Simulation summary

r²SCAN run on trivalent Si center back-bonded to two Si atoms and one O atom near the Si(001)/HfO2 interface, 0.4 Å into the Si from interface 1, the upper (001) face of Si against HfO2, total charge 0, reaction: Si• + HCl → Si-Cl + H (remark: one path at one site in one model; the released atom ends up bonded, not free; the start was held apart, and is no minimum; not checked against measurements) finished: E_IS relative to neutral DB + HCl(g) = 0.99 eV
LC-ωPBE run on Ga dangling bond back-bonded to three N atoms near the interface of SiO2 on the polar faces of GaN, 0.7 Å into the GaN from interface 1, the Ga face, (0001), of GaN against SiO2, total charge 0, reaction: Ga• + HCl → Ga-Cl + H (remark: one path at one site in one model; the released atom ends up bonded, not free; an end point may not be fully relaxed; the path dips below its start; not checked against measurements) finished: E_IS relative to neutral DB + HCl(g) = 0.72 eV